Task: estimate the GGA-PBEsol result for Cd3MnS3Se (P4/mmm) (remark: not the ground state).
Answer: volume 20 Å³/atom

Task: estimate the GLLB-SC result for trilithium vanadate (P2/c, No. 13) (-3% axial strain in the [010] direction).
Answer: hole mass (harmonic mean over directions) 1.957 m_e